compound, case, functional, remark, "energy change from the stoichiometric interface (relative to F2 at 0 K, uncorrected) [eV per F added]"
shorted MFM stack of RuAl(110)/o-Hf0.5Zr0.5O2(001) (Pca21)/RuAl(110), "8 cation layers, ordered alloy, CsCl-structure RuAl lattice-matched to the film, abrupt monodomain, P measured from cubic fluorite, top interface with an extra 1/2 F per outermost cation, polarization directed away from the top interface", RPBE on r2SCAN+rVV10 geometries, not checked against measurements; includes any change in the interface's reconstruction, -3.15